Simulation summary

compound	symmetry	case	theory	remark	volume strain ε_V [%]
Al₂B₃N₅	I4̄m2, #119	under an applied pressure of 5 GPa	HSE06	-	-1.576
rhombohedral boron nitride	-	under an applied pressure of 3 GPa	r²SCAN+rVV10	-	-5.747
Sn₂HfS₆	R3̄, #148	under an applied pressure of 1 GPa	r²SCAN+D3(BJ)	-	-3.250
4H-zinc(II) sulfide	P6₃mc, #186	under an applied pressure of 2.5 GPa	HSE06	doubtful: the cell may not be fully relaxed	-3.388
In₇PAs₆	R3m, #160	under an applied pressure of 2 GPa	r2SCAN	-	-3.101
AlBN₂	P3m1, #156	under an applied pressure of 6 GPa	r2SCAN	-	-2.196
Al₂InP₂Sb	I4̄m2, #119	under an applied pressure of 8 GPa	r2SCAN	-	-8.963
Ti3Sn2S5Se5	P3m1	at 4 GPa	r²SCAN+D3(BJ)	-	-8.577
Cu₃Au₂	I4/mmm, #139	under an applied pressure of 12 GPa	r2SCAN	-	-6.272
CaRh2GaSi	I4mm	at 5 GPa	r2SCAN	-	-3.901
YLi₂RbCl₆	R3̄, #148	under an applied pressure of 6 GPa	r2SCAN	-	-19.82
NiAs-type IrSn	P63/mmc	at 6 GPa	r2SCAN	-	-3.220
ordered Mg₀.₅Hg₀.₅S	R3̄m, #166	under an applied pressure of 4 GPa	HSE06	-	-7.976
YLi₂O₆I	R3̄, #148	under an applied pressure of 16 GPa	r2SCAN	-	-10.50
Ti4SnGeAs2Te4	I-42m	at 1.5 GPa	r²SCAN+D3(BJ)	-	-1.510
BaO (barium monoxide)	P6₃/mmc, #194	under an applied pressure of 6 GPa	r2SCAN	-	-7.902
GaAlB2N4	R3m	at 20 GPa	r2SCAN	-	-6.628
NiScF₆	R3̄, #148	under an applied pressure of 1.5 GPa	r2SCAN	-	-5.826
AlMoV₄	P4/mmm, #123	under an applied pressure of 6 GPa	r2SCAN	-	-2.978
ZnAg₃La₄	P4/mmm, #123	under an applied pressure of 2 GPa	r2SCAN	-	-3.432
TiSn₄S₄Se₆	P3m1, #156	under an applied pressure of 1 GPa	r²SCAN+D3(BJ)	-	-3.152
B₂NP	P4̄m2, #115	under an applied pressure of 8 GPa	HSE06	-	-3.084
layered hexagonal MoMgN₂	-	under an applied pressure of 3 GPa	r2SCAN	-	-1.093
defect chalcopyrite cadmium indium telluride	-	under an applied pressure of 4 GPa	r2SCAN	-	-10.92